DFT results

formula & space group & system & experimental value & theory & result \\
\hline
Li2HfN2 & P-3m1, trigonal & - & - & DFT-HSE06 & theoretical minimum direct band gap 3.86 eV \\
MgAuAl & Pnma, orthorhombic & - & - & DFT-r2SCAN & cell volume per atom 18.0 Å^3/atom \\
LuGeTaO6 & P312, trigonal & - & - & DFT-HSE06 & theoretical minimum direct band gap 5.14 eV \\
KReO4 & I4_1/amd, tetragonal & - & - & DFT-r2SCAN & theoretical minimum direct band gap 4.74 eV \\
K2TlTaS4 & P-42_1c, tetragonal & NSP calculation & - & r2SCAN+rVV10 & cell volume per atom 28.2 Å^3/atom \\
Ba2TiWS6 & P-3m1, trigonal & - & - & r2SCAN+rVV10 & mass per unit volume 5.17 g/cc; energy relative to competing phases 90 meV atom⁻¹; crystal binding energy relative to isolated atoms 5.30 eV per atom; DOS at the Fermi level 0.35 per eV per atom \\
RbIrAs & P4/nmm & - & - & linear response in PBEsol & electron-phonon coupling strength 0.35 \\
ilmenite-type ZnTiO3 & R-3, rhombohedral & - & band gap = 3.1 eV & r2SCANh & theoretical band gap 4.46 eV \\